First-principles data

Q: What does r2SCAN give for an O atom (bonded to 1 In, 1 Ga and 2 Zn at 1.87 to 2.24 Å) in InGaZnO4 (amorphous, low density, 5.24 g/cm³) (defect-free, quenched sample 8) (remark: such values missed their lab check; a learned potential made the glass)?
A: The quadrupole coupling C_Q of ¹⁷O is -2.53 MHz and the field-gradient asymmetry η is 0.23.

Q: What does HSE06 on r2SCAN geometries give for an O atom (bonded to 1 In and 2 Ga; 2.79 Å from the defect) at an O vacancy (charge 0; the missing O was bonded to 2 Ga and 1 Zn; nearest metals Ga at 1.5 Å, Ga at 1.8 Å, Ga at 3.2 Å, Zn at 3.3 Å and Zn at 3.4 Å) in amorphous In-Ga-Zn oxide (In:Ga:Zn = 1:1:2) (remark: such values missed their lab check; a learned potential made the glass; includes a lasting rearrangement of the glass)?
A: The quadrupole coupling C_Q of ¹⁷O is 6.27 MHz.

Q: What does r2SCAN give for an O atom (bonded to 3 In and 1 Zn; 3.06 Å from the defect) at interstitial H (charge +1; as a hydroxyl; nearest metals Ga at 2.4 Å, In at 2.7 Å, Ga at 2.8 Å, In at 2.8 Å and In at 2.8 Å) in amorphous oxide with a metal composition of In:Ga:Zn = 4:2:3 (remark: such values missed their lab check; a learned potential made the glass)?
A: The quadrupole coupling C_Q of ¹⁷O is 2.16 MHz and the field-gradient asymmetry η is 0.45.

Q: What does r2SCAN give for an O atom (bonded to 3 In; 2.89 Å from the defect) at an O vacancy (charge +2; the missing O was bonded to 4 In; nearest metals In at 2.3 Å, In at 2.3 Å, In at 2.5 Å, In at 2.6 Å and Ga at 3.7 Å) in amorphous oxide with a metal composition of In:Ga:Zn = 4:1:1 (remark: such values missed their lab check; a learned potential made the glass)?
A: The quadrupole coupling C_Q of ¹⁷O is 5.39 MHz and the field-gradient asymmetry η is 0.75.

Task: estimate the HSE06 on r2SCAN geometries result for an O atom (bonded to 3 In and 1 Zn at 2.04 to 2.26 Å) in amorphous oxide with a metal composition of In:Ga:Zn = 10:1:1 (defect-free, quenched sample 4) (remark: such values missed their lab check; a learned potential made the glass).
Answer: quadrupole coupling C_Q of ¹⁷O 1.86 MHz

Q: What does r2SCAN with semicore states give for an O atom (bonded to 3 In and 1 Ga at 1.98 to 2.18 Å) in amorphous oxide with a metal composition of In:Ga:Zn = 3:1:1 (defect-free, quenched sample 4) (remark: such values missed their lab check; a learned potential made the glass)?
A: The quadrupole coupling C_Q of ¹⁷O is 1.73 MHz.

Q: What does HSE06 on r2SCAN geometries give for an O atom (bonded to 2 In and 1 Ga; 3.49 Å from the defect) at interstitial H (charge -1; as a hydroxyl; nearest metals Ga at 2.4 Å, Ga at 2.5 Å, Ga at 2.5 Å, Ga at 2.7 Å and In at 3.3 Å) in amorphous oxide with a metal composition of In:Ga:Zn = 1:3:2 (remark: such values missed their lab check; a learned potential made the glass; it may ionize in a larger cell; metals trap two of the electrons, and in HSE06 such forms are almost never as stable as charge +1)?
A: The quadrupole coupling C_Q of ¹⁷O is 2.99 MHz.

Task: estimate the r2SCAN result for an O atom (bonded to 4 Zn at 1.96 to 2.05 Å) in indium zinc oxide (amorphous, 1 In per 2 Zn) (defect-free, quenched sample 1) (remark: such values missed their lab check; a learned potential made the glass).
Answer: quadrupole coupling C_Q of ¹⁷O 1.94 MHz and field-gradient asymmetry η 0.58

Task: estimate the LAK on r2SCAN geometries result for an O atom (bonded to 2 In, 1 Ga and 1 Zn; 2.78 Å from the defect) at interstitial H (charge -1; as H on metal; nearest metals Zn at 1.7 Å, In at 2.0 Å, Zn at 2.4 Å, Zn at 3.1 Å and Ga at 3.3 Å) in amorphous oxide with a metal composition of In:Ga:Zn = 1:1:4 (remark: such values missed their lab check; a learned potential made the glass; usually not the lowest form at this charge).
Answer: quadrupole coupling C_Q of ¹⁷O -1.77 MHz

Q: What does HSE06 on r2SCAN geometries give for an O atom (bonded to 4 In at 2.12 to 2.40 Å) in amorphous In2O3 (defect-free, quenched sample 4) (remark: such values missed their lab check; a learned potential made the glass)?
A: The quadrupole coupling C_Q of ¹⁷O is 3.64 MHz.

Task: estimate the LAK on r2SCAN geometries result for an O atom (bonded to 2 In and 2 Zn at 2.06 to 2.16 Å) in amorphous oxide with a metal composition of In:Ga:Zn = 2:1:1 (defect-free, quenched sample 2) (remark: such values missed their lab check; a learned potential made the glass).
Answer: quadrupole coupling C_Q of ¹⁷O -2.08 MHz